First-principles data

| compound | space group | system | method | remark | result |
|---|---|---|---|---|---|
| hydroxylated c-In2O3(111) (bixbyite) with 3.4 bridging OH per nm² | - | etch step *In + *OH + HF(g) + NH3(g) → *In-F + H2O(g) + NH3(g) (HF turning OH into H2O, with NH3 as the proton's relay), 1.78 nm² cell | r²SCAN+rVV10 | the saddle covers only a later part of the step; charges from the smooth valence density | Bader charge of the reacting O atom at the transition state -1.32 e; Bader charge of the reacting F atom at the transition state -0.80 e; Bader charge of the reacting N atom at the transition state -1.37 e |
| wurtzite-phase Al0.67Sc0.33N(0001) layer between two molybdenum (110) contacts held at the same potential | - | 8 cation planes thick, ordered alloy with zigzag chains of the rarer cation, bcc Mo strained to fit the film, single domain, with 1/3 F added for each outermost cation at its top interface, polarized away from the top interface | PBEsol on r²SCAN+rVV10 geometries | the same calculation in HSE06 missed its lab check; an interface reacted | electron barrier (interface that the polarization points away from) 0.85 eV; electron barrier (interface that the polarization points toward) 1.12 eV; hole barrier (interface that the polarization points away from) 1.92 eV; hole barrier (interface that the polarization points toward) 1.64 eV |
| 3C-SiC | F-43m | B on C's site next to P on Si's site, 3C polytype, charge +1, spin 1/2, about Cs symmetry, nucleus: C with 4 Si at 1.87 to 1.89 Å, 3.15 Å from the atom with the most spin, mean of 2 alike | r²SCAN on HSE06 geometries | probably depends on the cell's size | net spin on the atom (in its Voronoi cell) 0.022 electrons |
| corundum (Al2O3) | - | carbon-fluorine pair (C_O–F_O), charge -3, atom: C with 5 Al at 1.89 to 2.07 Å, part of the defect | r²SCAN ΔSCF | such values missed their lab check | initial-state part of the C 1s shift (relative to C on Al's site at charge +1) -12.39 eV |
| CuAu-ordered Ga0.5Al0.5As | P-4m2, #115 | niobium substitutional on aluminum (Nb_Al), an ordered alloy | DD-RSH-CAM | - | lowest stable charge 0.00 e |
| amorphous mixed oxide of indium, gallium and zinc in the atomic proportions 5:1:3 | - | In atom (bonded to 5 O and 1 H; to 6 O without the defect; 2.18 Å from the defect) at an O vacancy holding one H (charge +1; as H on metal; the missing O was bonded to 2 In and 2 Zn; nearest metals Zn at 1.8 Å, In at 2.2 Å, In at 2.2 Å, Zn at 2.9 Å and Zn at 3.5 Å) | DFT-r2SCAN | such values missed their lab check, which had only other elements; a learned potential made the glass; the sign means little, as η is near 1 | quadrupole coupling C_Q of ¹¹⁵In -198 MHz; field-gradient asymmetry η 0.94 |
| diamond cubic Si | - | carbon-sulfur pair (C_Si–S_Si), net spin 1 μB at charge +1 and 0 μB at charge 0 | DFT-r2SCAN | from an extrapolated curve; such barriers missed their lab check, and real ones can be far lower | classical capture barrier from the configuration-coordinate curves (hole capture at charge 0) 0.05 eV |
| O-deficient site (V_O) with added N close to the a-Al2O3/a-InGaZnO4 interface | - | 0.7 Å into the amorphous InGaZnO4 from interface 2 | DFT-HSE06 | one site in one model; a lower structure may be missing; the passivant doesn't stay bonded at the defect; includes a wider rearrangement of the stack; an unsure charge correction; its depth differs with its charge; not checked against measurements | binding energy (positive if bound) relative to a free N atom (Fermi level at the VBM of amorphous InGaZnO4) 7.87 eV; binding energy (positive if bound) relative to a free N atom (Fermi level at mid-gap of amorphous InGaZnO4) 3.93 eV |
| rock-salt MgO | - | platinum substitutional on magnesium (Pt_Mg), net spin 2 μB at charge 0 and 1 μB at charge -1 | HISS + one-dimensional multiphonon theory with HSE06 coupling | from an extrapolated curve; such values missed their lab check badly, and real capture can be far faster | direct multiphonon capture cross-section at 300 K (electron capture at charge 0) 3.4e-15 cm² |
| layered hexagonal GaN alloyed with Zn and Ti (16.7% and 16.7% of the cation sublattice, respectively), flat layers imposed | - | clamped to the wurtzite phase's (0001) plane at -2% biaxial strain, one quasi-random Ga32Zn8Ti8N48 cell | DFT-PBEsol | not checked against measurements | lattice constant a 3.147 Å; lattice constant c 5.225 Å |
| amorphous In-Ga-Zn oxide (In:Ga:Zn = 1:2:1) | - | O atom (bonded to 2 Ga; to 2 Ga and 1 Zn without the defect; 2.73 Å from the defect) at an O vacancy (charge +2; the missing O was bonded to 1 In, 1 Ga and 1 Zn; nearest metals In at 2.1 Å, Zn at 2.3 Å, Ga at 2.6 Å, Ga at 3.7 Å and Ga at 3.9 Å) | DFT-r2SCAN | not checked against measurements; a learned potential made the glass; without the cell's charged background, about 0.2 eV higher per unit of positive charge; with the core hole its sign may differ | initial-state O 1s binding-energy shift (relative to its element's mean in the defect-free film) -0.28 eV; initial-state O 1s binding-energy shift (relative to the same atom without the defect) 0.10 eV |
| amorphous mixed oxide of indium, gallium and zinc in the atomic proportions 3:1:1 | - | O atom (of a hydroxyl; neighbours Ga at 1.96 Å (which has 6 O), In at 2.14 Å (5 O); H at 0.981 Å; 0.98 Å from the defect) at an O vacancy holding two H (charge +2; as one H on metal and a hydroxyl; the missing O was bonded to 2 In and 1 Ga; nearest metals Ga at 1.7 Å, In at 2.3 Å, In at 2.9 Å, In at 3.3 Å and Zn at 3.4 Å) | DFT-r2SCAN | not checked against measurements; a learned potential made the glass; includes a lasting rearrangement of the glass; without the cell's charged background, about 0.2 eV higher per unit of positive charge; with the core hole its sign may differ | initial-state O 1s binding-energy shift (relative to its element's mean in the defect-free film) 0.89 eV; initial-state O 1s binding-energy shift (relative to the same atom without the defect) 1.04 eV |
| HF2⁻-mediated Si–O bond scission in the SiO2 model cluster SiF3-OSiH3 in water | - | 3 further explicit waters, etchant at 1 mol/L, associative path | B3LYP-D4/C-PCM | this method missed its lab check | Gibbs energy rise at 25 °C (between the two points that set ωB97M-V's barrier) 27.7 kJ/mol |
| amorphous mixed oxide of indium, gallium and zinc in the atomic proportions 2:1:2 | - | O atom (bonded to 2 In and 2 Zn; 3.95 Å from the defect) at interstitial H (charge -1; as a hydroxyl; nearest metals Zn at 2.3 Å, Zn at 2.4 Å, In at 2.4 Å, Zn at 2.5 Å and Ga at 3.3 Å) | LAK on r²SCAN geometries | such values missed their lab check; a learned potential made the glass; it may ionize in a larger cell; metals trap two of the electrons, and in HSE06 such forms are almost never as stable as charge +1 | quadrupole coupling C_Q of ¹⁷O -1.62 MHz |
| indium gallium oxide (amorphous, 1 In per 5 Ga) | - | O atom (bonded to 3 Ga; 2.31 Å from the defect) at an O vacancy (charge +2; the missing O was bonded to 4 Ga; nearest metals Ga at 2.1 Å, Ga at 2.3 Å, Ga at 2.4 Å, Ga at 2.7 Å and Ga at 3.1 Å) | DFT-r2SCAN | such values missed their lab check; a learned potential made the glass; includes a lasting rearrangement of the glass | quadrupole coupling C_Q of ¹⁷O 6.24 MHz; field-gradient asymmetry η 0.39 |
| OH⁻-mediated Si–O bond scission in the SiO2 model cluster SiF3-OSi(OH)3 in water | - | 4 further explicit waters, etchant at 1 mol/L, a second alternative to the lowest path found, associative path | ωB97M-V/C-PCM//B3LYP-D4 | this method missed its lab check | Gibbs energy barrier at 25 °C (largest rise from the reactants or any minimum reached first) 67.6 kJ/mol |
| amorphous ZrO2 film on amorphous Al2O3 | - | Zr atom (bonded to 6 O at 2.04 to 2.16 Å; 2.4 Å from the defect's centre; 2.8 Å into the amorphous ZrO2 from the interface) at an O vacancy (charge +2; 1.9 Å into the amorphous ZrO2 from the interface) in a stack | r²SCAN ΔSCF on HSE06 geometries | atoms' shifts narrowly missed their lab check; one small model of the interface; includes a wider rearrangement of the stack; atoms move off their sites; the defect has rebonded away from its first site | core-level Zr 3d binding-energy shift (relative to the same atom without the defect) 0.44 eV |
| a single Al adatom on Ag(111) under 3% of biaxial compression | - | - | r²SCAN+rVV10 | - | distance to the nearest Ag atom (at the easiest hop's saddle) 2.53 Å; height above the clean surface's outermost atom (at the easiest hop's saddle) 1.99 Å; Bader charge (at the easiest hop's saddle) 0.74 e; magnitude of its Hirshfeld spin moment (at the easiest hop's saddle) 0.00 μB |
| Ni(CH2CHCH2)2* dissociation to Ni(CH2CHCH2)(CH2CHCH)* and H* on the Al/Ni-terminated NiAl(110) surface at a preadsorbed Al coverage of 12.8 nm⁻² | - | 0.94 nm² cell | RPBE//rev-vdW-DF2 | the surface itself rearranges; it binds differently on the clean surface | energy of the transition state less that on the clean surface, both relative to the gas -1.16 eV |
| indium zinc oxide (amorphous, 1 In per 3 Zn) | - | O atom (neighbours Zn at 1.92 Å (which has 4 O), Zn at 1.95 Å (3 O), Zn at 1.98 Å (4 O), Zn at 2.05 Å (4 O); 2.71 Å from the defect) at an O vacancy (charge 0; the missing O was bonded to 1 In and 3 Zn; nearest metals Zn at 1.5 Å, Zn at 1.5 Å, In at 2.1 Å, Zn at 2.5 Å and Zn at 3.0 Å) | LAK with a full core hole on r²SCAN geometries | such values missed their lab check; a learned potential made the glass; it may ionize in a larger cell | shift of the onset of the O K-edge absorption (relative to the same atom without the defect) -0.55 eV; shift of the centroid of the O K-edge absorption (relative to the same atom without the defect) -0.22 eV |
| hydroxylated β-Ga2O3(010) with 5.8 terminal and 5.8 bridging OH/nm² | - | reaction O-ZnMe* + H2O → O-Zn(OH)* + CH4 (co-reactant's ligand exchange; following O-H* + ZnMe2 → O-ZnMe* + CH4; the grafted Zn is bonded to one O and two OH of the surface), 1.37 nm² cell | transition-state theory on HSE06-D3(BJ)//r²SCAN+rVV10 | r2SCAN+rVV10 missed its lab check on barriers | log10 of the rate constant of crossing the barrier in s⁻¹ (from the adsorbed state, 300 °C) 3.2; log10 of the rate constant of crossing the barrier in s⁻¹ (from the adsorbed state, 400 °C) 4.6 |
| Nb4 cluster on Ir(111) | - | unreacted with the surface | r²SCAN+rVV10 | this method missed its lab check | energy of the heaped or upright form less the flat-lying form 1.44 eV |
| fluorinated monoclinic HfO2(001), with 7.6 bridging F per nm², after replacing 2.8 O per nm² by 2 F each | - | removal of one surface atom as HfF4(g), 1.05 nm² cell | HSE06//r²SCAN+rVV10 | not checked against measurements; a rebuilt layer, which a real surface needn't reach; an upper bound; the starting surface has a lower form | removal energy (at the easiest site found, with any ligands taken from the surface) 3.68 eV |
| amorphous InGaZnO4 with a surface OH density of 6.9 nm⁻² | - | C atom (in C4H13N2OTi; bonded to 3 H and N; one of 4 alike) of the adsorbed product of the step O-Ti(NMe2)3* + H2O → O-Ti(NMe2)2(OH)* + HNMe2 (earlier: Ti(NMe2)4 binds at O-H and loses NMe2 as HNMe2), coverage 0.86 per nm² | HSE06 ΔSCF on r²SCAN+rVV10 geometries | not checked against measurements; one small patch, and a learned potential made the glass; the surface is metastable, as it has a lower form; the product may have lower forms | core-level C 1s binding-energy shift (relative to C bonded to 3 H and N in gaseous Ti(NMe2)4, a mean over 8 such atoms) -0.30 eV |
| gaseous Mg(iPr)2 | - | name: diisopropylmagnesium | G0W0@ωB97X-D3(BJ)//ωB97X-D3(BJ) | not checked against measurements | binding energy of occupied level 2 (counted from the highest, with levels of like energy grouped) 9.1 eV; binding energy of occupied level 3 (counted from the highest, with levels of like energy grouped) 11.6 eV; binding energy of occupied level 4 (counted from the highest, with levels of like energy grouped) 11.7 eV; binding energy of occupied level 5 (counted from the highest, with levels of like energy grouped) 13.3 eV; binding energy of occupied level 6 (counted from the highest, with levels of like energy grouped) 13.7 eV; binding energy of occupied level 7 (counted from the highest, with levels of like energy grouped) 14.6 eV |
| GaSe monolayer, free-standing, with one top-side Se point vacancy and one Hf atom | - | - | HSE06+rVV10 on r²SCAN+rVV10 geometries | not checked against measurements; the highest hop lies on one face, not in the crossing; assumes that the spin changes freely; leaving the opening costs more; a lower state that displaces an atom of the sheet isn't counted | barrier to pass through the sheet from its deepest site 2.56 eV |
| Ge-I | - | carbon-nitrogen pair (C_Ge–N_Ge), at the measured lattice, charge 0, C3v symmetry, local vibrational mode: the 3rd highest of 3 | DFT-HSE06 | the cell may be too small | harmonic wavenumber (64-site cell, one k-point) 333 cm-1 |
| β-Ga2O3 (C2/m) with V on 4.17% of the Ga sites (1.6×10²¹ cm⁻³) | - | periodic array of neutral dopants, site beside 6 O, at the undoped r2SCAN lattice, site symmetry m, no spin-orbit coupling | HSE06 on r²SCAN geometries | not checked against measurements | computed mean energy of the lowest majority-spin impurity band in the gap (above the valence band edge) 1.41 eV; computed bottom of the lowest majority-spin impurity band in the gap (above the valence band edge) 1.39 eV; computed top of the lowest majority-spin impurity band in the gap (above the valence band edge) 1.43 eV; filling of the lowest majority-spin impurity band in the gap 100 %; share on V of the lowest majority-spin impurity band in the gap 83 %; share on V's neighbors of the lowest majority-spin impurity band in the gap 10 % |
| WOF4* dissociation into WOF3* and F* on the Si-terminated (112) surface of tetragonal WSi2 with 12.1 preadsorbed O atoms per nm² | - | 1.24 nm² cell | harmonic transition-state theory on r²SCAN+rVV10//rev-vdW-DF2 | the same calculation in rev-vdW-DF2 missed its lab check on clean surfaces' barriers; the surface itself rearranges; the layer rearranges into a higher form than its reference, and a lower one may exist; the barrier may be too high, as the path starts above the reactants' lowest state; may include a further rebuilding of the surface; DFT didn't follow the whole path; an earlier saddle may be higher | log10 of the backward rate constant in s⁻¹ (300 °C, per site at unit coverages) -0.1 |
| hexagonal BN | - | magnesium-magnesium pair (Mg_B–Mg_B), at the measured lattice, charge -2, atom: Mg with 4 N at 1.92 to 2.15 Å, part of the defect | r²SCAN ΔSCF | such values missed their lab check, which had only other elements; the frozen core may make Mg's shifts 10 to 20% too large | core-level Mg 2p binding-energy shift (relative to Mg on B's site at charge -1) 0.23 eV; initial-state part of the Mg 2p shift (relative to Mg on B's site at charge -1) 0.30 eV; final-state (screening) part of the Mg 2p shift (relative to Mg on B's site at charge -1) -0.07 eV |
| InP | F-43m, #216 | P-site Te in the core of the 30° P-core Shockley partial, Burgers vector 1/6⟨112⟩, line along ⟨110⟩, glide plane (111), core structure: glide set, with its core atoms paired along the line, one defect per 16.7 Å of line | DFT-r2SCAN | - | distance from Te to its nearest atom (at the core, charge +1) 2.89 Å; Löwdin charge of Te (at the core, charge +1) 0.03 e; distance of its best site from the core's centre (charge +1) 3.6 Å; excess Voronoi volume of its best site in the clean core (charge +1) 5.9 % |
| C | Fd-3m | Be on C's site next to a vacancy of C, net spin 0 μB at charge 0 and 1 μB at charge -1 | HISS | such values missed their lab check | emission width at 0 K (hole capture at charge -1) 0.24 eV |